Computed values

## reaction AlH2(CH3CH(CH3)O)* → AlH2* + CH3CH(CH3)O* on Al-terminated γ-TiAl(110)
harmonic transition-state theory on optB88-vdW//rev-vdW-DF2 results
remark: the same calculation in rev-vdW-DF2 missed its lab check on barriers
log₁₀ of the forward rate constant k<sub>f</sub> (s⁻¹) at 200 °C: 6.9
log₁₀ of the forward rate constant k<sub>f</sub> (s⁻¹) at 300 °C: 7.9
log₁₀ of the forward rate constant k<sub>f</sub> (s⁻¹) at 400 °C: 8.6
lg(k<sub>rev</sub>/s⁻¹) at 300 °C, site-normalised, unit coverages: 10.4
log10 of the reactive sticking coefficient at 300 °C: 0.0

## LiIr intermetallic in P-6m2, #187
RPBE results
remark: not checked against measurements
λ: 0.343
transport electron-phonon coupling constant λ<sub>tr</sub> along a: 0.535
c-axis transport electron–phonon coupling constant: 0.427
ω<sub>ln</sub> (log-averaged phonon frequency): 13.6 meV

## amorphous phase of InGaZnO<sub>4</sub> (3 K/ps quench), Zn atom (bonded to 4 O; 3.48 Å from the defect) at interstitial H (charge -1; as a hydroxyl; nearest metals Zn at 2.3 Å, Ga at 2.3 Å, In at 2.5 Å, Ga at 2.8 Å and In at 2.8 Å)
LAK on r²SCAN geometries results
remark: such values missed their lab check; a learned potential made the glass; it may ionize in a larger cell; metals trap two of the electrons, and in HSE06 such forms are almost never as stable as charge +1
nuclear quadrupole coupling constant C_Q of ⁶⁷Zn: 5.9 MHz

## zinc-blende SiGe, substitutional rhenium on the silicon site (ReSi), ordered alloy, total magnetic moment 2 μB for q = +1 and 1 μB for q = 0
DD-r²SCAN results
remark: such barriers missed their lab check, and real ones can be far lower
E<sub>b</sub>,p (classical, CC diagram, q = 0 before capture): 0.00 eV
activation barrier for capture of a hole at charge 0, Marcus model: 0.00 eV